DFT results

[r2SCAN] amorphous In-Ga-O with In:Ga = 1:2, O atom (neighbours Ga at 1.83 Å (which has 4 O), In at 2.06 Å (5 O), In at 2.15 Å (5 O)), defect-free, quenched sample 5 (remark: not checked against measurements; a learned potential made the glass): initial-state O 1s core-level binding energy shift relative to the O average in the defect-free film = 0.24 eV
[r2SCAN+rVV10] ferroelectric o-phase (Pca21) ZrO2 (001) layer between two grounded Ti-terminated TiN (111) contacts, 8 cation planes thick, rock-salt TiN strained to fit the film, abrupt single-domain model, polarization counted from cubic fluorite, with 1 O added for each outermost cation at its top interface, polarized toward the top interface, at the interface that the polarization points away from (remark: not checked against measurements): surface density of contacts between the film's O and the electrode's Ti = 22.5 per nm², minimum O(film)–Ti(electrode) interatomic distance d_min = 2.08 Å, average length of interfacial contacts between O atoms of the film and Ti atoms of the electrode = 2.15 Å, surface density of contacts between the film's Zr and the electrode's Ti = 26.3 per nm², minimum Zr(film)–Ti(electrode) interatomic distance d_min = 2.95 Å, average length of interfacial contacts between Zr atoms of the film and Ti atoms of the electrode = 3.48 Å
[r2SCAN] BaZrO3 (Pm-3m, #221), cubic perovskite structure, in tension along [111], other stresses relaxed (remark: past the first instability in r2SCAN): true tensile stress at 7.5% strain = 15.5 GPa, true tensile stress at 10% strain = 19.9 GPa, true tensile stress at 12.5% strain = 24.0 GPa, true tensile stress at 15% strain = 27.9 GPa, true tensile stress at 17.5% strain = 31.4 GPa, true tensile stress at 20% strain = 34.7 GPa
[DD-PBE0 on HSE06 geometries] polar orthorhombic HfO2 (Pca2_1, #29), nearest-neighbor Ti_Hf–Al_Hf pair, charge 0, spin 1/2, about C1 symmetry, nucleus: Al with 6 O at 1.88 to 2.03 Å, part of the defect, 1.88 Å from the atom with the most spin (remark: a lower, rearranged state exists; the electron may be partly the host's own; the isotropic part lacks core polarization): a_iso(²⁷Al) = -30.3 MHz, ²⁷Al anisotropic hyperfine constant b (A∥ = a + 2b) = 1.18 MHz